{"compound": "vacancy-compensated Yb-doped HfO2 in the antipolar Pbca structure, 12.5% Yb on cation sites, 3.12% V_O on O sites", "system": "zero pressure, one Hf28Yb4O62 SQS", "method": "HSE06 on r2SCAN+rVV10 geometries", "remark": "not checked against measurements; 4f levels left out", "offset of the highest occupied level from that of the polar Pca2_1 phase, aligned at the anions [eV]": -0.09, "anion-aligned conduction band edge, with the polar Pca21 phase's conduction band edge as zero [eV]": -0.06}
{"compound": "an O vacancy near the interface of amorphous Al2O3 on bixbyite In2O3(001)", "system": "2.4 Å into the bixbyite In2O3 from interface 1, total charge +2, reaction: H in the O vacancy + H on a nearby anion → the vacancy + H2", "method": "HISS", "remark": "one path at one site in one model; not checked against measurements", "reverse activation energy [eV]": 0.24}
{"compound": "Si at a (10-11)[1-210] STGB in hcp Ru", "system": "substitutional at Ru site, 7.6 solute atoms/nm²", "method": "DFT-r2SCAN", "nearest-neighbour Si–Ru spacing (minimum) [angstrom]": 2.47, "minimum Si-Si internuclear distance [angstrom]": 2.70, "Bader charge on the silicon solute [e]": 0.53, "segregation-induced normal expansion of the grain boundary, relative to the undecorated boundary [angstrom]": -0.21}
{"compound": "amorphous SiO2 with 4.1 OH/nm²", "system": "reaction [C4H12NSi]* + Mo(cht)(CO)3 → [C4H12NSi]Mo(cht)(CO)2* + CO (Mo(cht)(CO)3 = tricarbonyl(cycloheptatriene)molybdenum) at a full inhibitor layer of bis(dimethylamino)dimethylsilane (bound by SiMe2(NMe2)2 + H* → SiC4H12N* + C2H7N; 2.1 per nm²), less one molecule per cell,, surface cell area 1.45 nm², p = 10 Pa", "method": "transition-state theory on HSE06-D3(BJ)//r2SCAN+rVV10", "remark": "not checked against measurements; a lower path may exist; from a constrained structure, not a true saddle; one patch of a glass that a learned potential made; the constraint may raise the top; the reference layer relaxed to a lower form; the slab has a lower form; with estimated vibrations", "log k (base 10, k in s⁻¹) for the surface reaction from the adsorbed state at 250 °C": -6.9}